First-principles data

amorphous phase of InGaZnO4 (3 K/ps quench), O atom (neighbours Ga at 1.86 Å (which has 4 O), Ga at 1.86 Å (5 O), Zn at 1.93 Å (4 O)), defect-free, melt-quenched sample 6, broadened by 1 eV, energy scale aligned to the experimental peak of ZnO / r2SCAN with half a core hole (remark: not checked against measurements; a learned potential made the glass) / X-ray absorption cross-section σ at O K-edge peak 1 of 3 1.16 Mb / maximum cross-section σ_max of O K-edge absorption peak 2 of 3 1.33 Mb / σ_peak (O K-edge XAS, peak 3 of 3) 0.70 Mb